* a-HfSiO4, reaction Si-O + HCl → Si-Cl + H-O of one molecule with one Si-O bond, 3 typical bonds, averaged: rev-vdW-DF2 on r²SCAN+rVV10 geometries (remark: the same calculation in r2SCAN+rVV10 missed its lab check on reaction energies; a learned potential made the glass; the search is unsure in glasses with a metal; many such bonds gave no path; at some sites the attacked bond doesn't fully break) energy change on reaction, starting from the free gas and the gas-free glass (negative when favoured) 1.21 eV
* non-crystalline In–Ga–Zn oxide with [In]:[Ga]:[Zn] = 2:1:2, O atom (bonded to 4 In at 2.12 to 2.53 Å), no defects, quench #7: r²SCAN with semicore states (remark: such values missed their lab check; a learned potential made the glass) ¹⁷O NMR quadrupolar coupling parameter C_Q -3.64 MHz
* aqueous oxidation of the Si-Si bond of SiH-Si at a corner of a ten-atom cage cut from silicon and capped with H, as on a (111) face (a cluster model of silicon) by H2O2 with F⁻, nonconcerted oxidation, 3 additional explicit H₂O, 1 M preformed etchant complex: B3LYP-D4/C-PCM (remark: this method missed its lab check) ΔG(lower → upper point) at T = 25 °C using the barrier-determining pair from ωB97M-V 105.5 kJ mol⁻¹
* a-Na2Si2O5, one triplet O2 molecule, at one cell's bottleneck, in a ring of 1 Na, 5 Si and 6 O atoms, centred 1.99 Å from the nearest atom of the undisturbed glass, closest contact O to Na 2.40 Å: r²SCAN+rVV10 (remark: not checked against measurements; a learned potential made the glass; bonds of the glass change; the search can miss sites where the gas takes an electron or reacts) permeation activation energy E_P (maximum along the most favorable pathway through the glass, measured from the free gas) 1.20 eV, diffusion barrier (highest point on the lowest-barrier path through the glass, relative to the lowest-energy site) 1.33 eV, permeation-barrier zero-point correction ΔE_ZPE 0.05 eV
* ordered Hf0.5Zr0.5O2 in Pc, monoclinic, W_Hf–Sc_Hf, polar orthorhombic phase, Hf and Zr in alternate (001) planes, charge 0, spin 1/2, about C1 symmetry, nucleus: Hf with 7 O at 2.03 to 2.26 Å, 3.8 Å from the atom with the most spin: DD-PBE0 on HSE06 geometries Voronoi atomic spin population ρ 0.003 electrons
* bare Ru(0001), band of the antisymmetric Ru-O stretch of O bonded to three Ru (4 modes per cell) at the reacting site after the step O2 → O* + O* (O2 dissociates at its O-O bond), 1.0 nm² cell: r²SCAN+rVV10 (remark: not checked against measurements; the product may have lower forms) infrared intensity I_⊥ (per cell, field perpendicular to the surface plane) 0.2 km/mol
* amorphous In-Ga-Zn oxide (In:Ga:Zn = 5:1:3), Zn atom (bonded to 5 O; to 4 O without the defect; 2.39 Å from the defect) at interstitial H (charge -1; as a hydroxyl; nearest metals Zn at 2.3 Å, Zn at 2.4 Å, In at 2.5 Å, Zn at 2.7 Å and Ga at 2.8 Å): LAK on r²SCAN geometries (remark: such values missed their lab check; a learned potential made the glass; the structure isn't a minimum in HSE06; it may ionize in a larger cell; metals trap two of the electrons, and in HSE06 such forms are almost never as stable as charge +1; includes a lasting rearrangement of the glass; the sign means little, as η is near 1) zinc-67 quadrupolar coupling C_Q -14.9 MHz
* AlRu in Pm-3m, cubic, Ti_Al + C_i defect complex, CsCl-type structure, 108-site supercell, separation 3.39 Å, 2 shared host neighbours, C with 2 Al and 4 Ru neighbours: DFT (r2SCAN) (remark: not checked against measurements) E_b (positive if bound) -0.007 eV